Computed values

TiBi2Sb (space group No. 36) / r2SCAN meta-GGA / volume: 25.4 Å³ per atom
Rb2CuAuCl2Br4 (space group No. 139), external pressure of 0.5 GPa / DFT (PBEsol) / volume: 28.3 Å³ per atom
Ag3PSe4 (space group No. 31) / AM05 / volume: 23.6 Å³ per atom
YHfNO2 (space group No. 24) / DFT (PBEsol) / volume: 12.8 Å³ per atom